DFT results

crystal & space group & case & functional & mean density of states in a window of roughly ±0.4 eV centred on EF [states/eV per atom] \\
\hline
Ni2SnY2 & P2/m & - & DFT-PBEsol & 0.682 \\
Al4LaPd2Si & P4/nmm & substitutional Cu on the Pd site (Cu_Pd) (5-fold site), substituted fraction x = 1/8 & r2SCAN+D3(BJ)-ATM & 0.327 \\
PdAl2 & Pnma & Au substituting for Pd, 1 in 8 & DFT (LDA) & 0.246 \\
La2Pt3GaSi4 & C222 & - & r2SCAN+D3(BJ)-ATM & 0.312 \\
Pd6WZn & P4/mmm & neutral Pd vacancy (V_Pd) (next to 8 Pd, 2 W and 2 Zn), cell size N_atoms = 32 & r2SCAN+SOC & 0.463 \\
Ge3Hf3Zr2 & P6_3/mcm & substitutional In on the Ge site (In_Ge), substituted fraction x = 1/12 & DFT-PBEsol & 0.512 \\
Mo2Se8TaW & Cm & neutral Se vacancy (V_Se) (site 8 of 8), cell size N_atoms = 24 & rVV10 & 0.232 \\
Al5Co2 & P6_3/mmc & substitutional As on the Co site (As_Co) (12-fold site), substituted fraction x = 1/8 & DFT (r2SCAN) & 0.283 \\
Cu3MgZn9 & P-1 & neutral Zn vacancy (V_Zn) (14-fold site), cell size N_atoms = 26 & r2SCAN+D3(BJ) & 0.207 \\
Al7Cu3Ni4 & Amm2 & substitutional Ge on the Al site (Ge_Al) (site 2 of 7), 7.14% Ge substitution & GAM & 0.282 \\
Ta3Nb9Cr4 & Pm-3m & - & r2SCAN-L & 1.250 \\
AlMgRh2 & P4/mmm & neutral Mg-on-Al antisite defect (Mg_Al), cell size N_atoms = 32 & r2SCAN+rVV10 & 0.324 \\